compound & symmetry & system & method & result & experimental value \\
\hline
WLa$_{2}$O$_{6}$ & P2$_{1}$2$_{1}$2$_{1}$ & +2% strain along the [010] axis, no transverse cell relaxation & DFT-r2SCAN & mean distance to the nearest neighbour 2.037 Å; shortest distance from La to its first shell of neighbours 2.369 Å; longest distance from La to its first shell of neighbours 2.707 Å & - \\
BN & P-6m2 & - & r2SCAN+rVV10 & shear modulus (Hill average) 102.7 GPa; Young's modulus (Hill average) 250.4 GPa; elastic constant C11 934.7 GPa; elastic constant C12 207.7 GPa; elastic constant C13 -1.16 GPa & BN (cubic, F-43m): shear modulus 409 GPa (isotropic average); BN (hexagonal, P63/mmc): Young's modulus 85.495 GPa (ceramic, 298 K, hot-pressed, parallel to pressing) \\